| formula | space group | case | method | remark | result |
|---|---|---|---|---|---|
| trigonal Ti6O | No. 162 | r²SCAN geometry | HSE06 + Boltzmann transport with a constant relaxation time | the same calculation in r2SCAN missed its lab check on Hall coefficients for a constant mean free path; the mean Hall coefficient's sign depends on the scattering that is assumed; so anisotropic that a polycrystal's value can lie far from the mean | ordinary low-field Hall coefficient RH for B ∥ a at 295 K (negative for electrons) -2.48 ×10⁻¹⁰ m³/C; weak-field ordinary Hall constant at 295 K for a c-axis field (positive if hole-like) -0.903 ×10⁻¹⁰ m³/C; 295 K ordinary Hall coeff. (low field, avg. over directions, − for electrons, + for holes) -1.96 ×10⁻¹⁰ m³/C |
| Rb2Au3Tl | Pmma | r2SCAN structure, axes a < b < c | r2SCAN+SOC + Boltzmann transport with a constant mean free path | the same calculation in r2SCAN missed its lab check; the mean Hall coefficient's sign depends on the scattering that is assumed; so anisotropic that a polycrystal's value can lie far from the mean | ordinary low-field Hall coefficient RH for B ∥ a at 295 K (negative for electrons) -120 ×10⁻¹⁰ m³/C; ordinary RH at 295 K (H ∥ b, low-field limit, negative if electron-like) 94.8 ×10⁻¹⁰ m³/C; weak-field ordinary Hall constant at 295 K for a c-axis field (positive if hole-like) 28.9 ×10⁻¹⁰ m³/C; 295 K ordinary Hall coeff. (low field, avg. over directions, − for electrons, + for holes) 1.15 ×10⁻¹⁰ m³/C |
| tetragonal Rh2BaB2 | No. 139 | r²SCAN geometry | HSE06 + Boltzmann transport with a constant relaxation time | the same calculation in r2SCAN missed its lab check on Hall coefficients for a constant mean free path; the mean Hall coefficient's sign depends on the scattering that is assumed | ordinary low-field Hall coefficient RH for B ∥ a at 295 K (negative for electrons) -10.6 ×10⁻¹⁰ m³/C; weak-field ordinary Hall constant at 295 K for a c-axis field (positive if hole-like) 16.2 ×10⁻¹⁰ m³/C; 295 K ordinary Hall coeff. (low field, avg. over directions, − for electrons, + for holes) -1.63 ×10⁻¹⁰ m³/C |
| A15 Mo3Ge | Pm-3n | r2SCAN structure | r2SCAN + Boltzmann transport with a constant relaxation time | this method missed its lab check on Hall coefficients for a constant mean free path; the mean Hall coefficient's sign depends on the scattering that is assumed | weak-field ordinary Hall coefficient at 295 K 0.241 ×10⁻¹⁰ m³/C |
| Mg2Ir5GaB2 | P4/mbm | r2SCAN structure | LAK + Boltzmann transport with a constant relaxation time | the same calculation in r2SCAN missed its lab check on Hall coefficients for a constant mean free path | ordinary low-field Hall coefficient RH for B ∥ a at 295 K (negative for electrons) 2.62 ×10⁻¹⁰ m³/C; weak-field ordinary Hall constant at 295 K for a c-axis field (positive if hole-like) 3.36 ×10⁻¹⁰ m³/C; 295 K ordinary Hall coeff. (low field, avg. over directions, − for electrons, + for holes) 2.87 ×10⁻¹⁰ m³/C |
| tetragonal Ni2ZrSi2 | No. 139 | r²SCAN geometry | LAK + Boltzmann transport with a constant relaxation time | the same calculation in r2SCAN missed its lab check on Hall coefficients for a constant mean free path | ordinary low-field Hall coefficient RH for B ∥ a at 295 K (negative for electrons) 1.46 ×10⁻¹⁰ m³/C; weak-field ordinary Hall constant at 295 K for a c-axis field (positive if hole-like) 0.220 ×10⁻¹⁰ m³/C; 295 K ordinary Hall coeff. (low field, avg. over directions, − for electrons, + for holes) 1.04 ×10⁻¹⁰ m³/C |
| YAu3 | Pmmn | r2SCAN structure, axes a < c < b | r2SCAN+SOC + Boltzmann transport with a constant relaxation time | the same calculation in r2SCAN missed its lab check on Hall coefficients for a constant mean free path; the mean Hall coefficient's sign depends on the scattering that is assumed | ordinary low-field Hall coefficient RH for B ∥ a at 295 K (negative for electrons) -4.58 ×10⁻¹⁰ m³/C; ordinary RH at 295 K (H ∥ b, low-field limit, negative if electron-like) -3.81 ×10⁻¹⁰ m³/C; weak-field ordinary Hall constant at 295 K for a c-axis field (positive if hole-like) 0.953 ×10⁻¹⁰ m³/C; 295 K ordinary Hall coeff. (low field, avg. over directions, − for electrons, + for holes) -2.48 ×10⁻¹⁰ m³/C |
| monoclinic Al3Y2Si2 | No. 12 | r²SCAN geometry, b < c < a setting | PBEsol + Boltzmann transport with a constant relaxation time | the same calculation in r2SCAN missed its lab check on Hall coefficients for a constant mean free path | 295 K ordinary Hall coeff. (low field, avg. over directions, − for electrons, + for holes) 4.89 ×10⁻¹⁰ m³/C |